With DFT (PBEsol), we obtain for the band of the rock of NH2 bonded to Si (2 modes per cell) at the reacting site after the step N-H* + Hf(NEtMe)4 → N-Hf(NEtMe)3* + HNEtMe on NH2-terminated α-cristobalite SiO2(101) (4.9 NH2/nm²) (in-plane cell area of 1.6 nm²) (remark: not checked against measurements; one of several forms of this termination; the product may have lower forms) a per-cell infrared absorption intensity for light polarized normal to the surface of 0.8 km/mol.
With r2SCAN+rVV10, we obtain for the band of the bend of SiH bonded to three Si (4 modes per cell) at the reacting site before the step Si-H* + HfCp(NMe2)3 → Si-Hf(C5H5)(NMe2)2* + HNMe2 on Si(100)-(2×1) with the dangling bond of each dimer atom saturated by H (in-plane cell area of 1.2 nm²) (remark: not checked against measurements; this method's intensities are noisy on Si and Ge, and weak ones by twofold or more) a per-cell infrared absorption intensity for light polarized normal to the surface of 1.5 km/mol.